1. near-interface trivalent germanium (two Ge back bonds, one O back bond), GeO2 on Ge(001), 0.9 Å into the Ge from interface 1, total charge 0, reaction: Ge-H + HCl → Ge-Cl + H2: HISS (remark: one path at one site in one model; not checked against measurements) reaction energy from separated reactants to separated products 0.31 eV
2. unsaturated Ga bond with As_2O back-bonds near the interface of Al2O3 on cation-terminated In0.5Ga0.5As(001), 0.5 Å into the In0.5Ga0.5As from interface 2, the lower cation-terminated (001) face of In0.5Ga0.5As against Al2O3, total charge 0, reaction: Ga• + H2 → Ga-H + H: HISS (remark: one path at one site in one model; not checked against measurements) reaction energy from separated reactants to separated products 1.38 eV